Simulation summary

Calculations on a rhodium atom occupying a zirconium lattice site in baddeleyite (zirconium(IV) oxide) (charge +1, spin 1, about C1 symmetry, nucleus: Zr with 7 O at 2.03 to 2.32 Å, 3.45 Å from the atom with the most spin) with r2SCAN on HSE06 geometries (remark: hardly checked against measurements for such a metal; the isotropic part is numerically unsure by about 3 MHz; the isotropic part lacks core polarization; in a test radical the isotropic part was over 25% off the all-electron value) yield a ⁹¹Zr isotropic hyperfine coupling constant of -4.16 MHz.